TiV2C2 [No. 71] / r2SCAN+SOC / enthalpy of formation -0.78 eV per atom
Hf2Zr3Rh [No. 166] / SevenNet-l3i5 (machine-learned potential) / enthalpy of formation -0.15 eV per atom
Y4NS3 [No. 65] / MACE-MPA-0 (machine-learned potential) / enthalpy of formation -1.91 eV per atom
Zr2Al [No. 140] / LDA / enthalpy of formation -0.34 eV per atom
NbNiAg [No. 194] / RPA@r2SCAN / enthalpy of formation 0.10 eV per atom
MgLaAg2Hg2 [No. 164] / PET-MAD-S 1.6 (machine-learned potential) / enthalpy of formation -0.30 eV per atom
NbSn2PtTe8 [No. 10] / optPBE-vdW / enthalpy of formation -0.20 eV per atom
K2TlCl3 [No. 71] / r2SCAN+SOC / enthalpy of formation -1.85 eV per atom
CsScTe2 [Ama2] / LDA (remark: doubtful: it includes the strain energy of another functional's geometry) / enthalpy of formation -1.10 eV per atom
Ca2GeP2 [No. 36] / PET-MAD-S 1.6 (machine-learned potential) / enthalpy of formation -0.94 eV per atom
silver hexathiohypodiphosphate [No. 44] / HSE06 / enthalpy of formation -0.18 eV per atom
Zn2NiSi [No. 194] / MS-PBEl (remark: doubtful: it includes the strain energy of another functional's geometry) / enthalpy of formation -0.16 eV per atom
RuAs4 [P-1] / LDA (remark: doubtful: it includes the strain energy of another functional's geometry) / enthalpy of formation -0.19 eV per atom
In4NP2As [No. 6] / PBEsol / enthalpy of formation -0.06 eV per atom
NbTi2InB [P4/mmm] / AM05 / enthalpy of formation -0.32 eV per atom
Fe2TaGe [No. 225] / mBEEF / enthalpy of formation -0.22 eV per atom
In2Al2N3P [No. 25] / r2SCAN+rVV10+SOC / enthalpy of formation -0.61 eV per atom
In3Ga3N4As2 [No. 156] / LDA (remark: doubtful: it includes the strain energy of another functional's geometry) / enthalpy of formation -0.15 eV per atom
Y3Sc2Ga2N7 [No. 166] / optB88-vdW (remark: doubtful: it includes the strain energy of another functional's geometry) / enthalpy of formation -1.44 eV per atom
Sc2ZrTiAg8 [I4/mmm] / PET-OMat-S (machine-learned potential) / enthalpy of formation -0.16 eV per atom
magnesium hafnate [No. 161] / HSE06 (remark: doubtful: it includes the strain energy of another functional's geometry) / enthalpy of formation -3.27 eV per atom
MgZn3Se3Te [No. 160] / r²SCAN / enthalpy of formation -0.90 eV per atom
HfMo2Si2C5 [No. 156] / vdW-DF-cx / enthalpy of formation 0.14 eV per atom
SrLaGe4 [No. 119] / r2SCAN+D3(BJ) (remark: doubtful: it includes the strain energy of another functional's geometry) / enthalpy of formation -0.67 eV per atom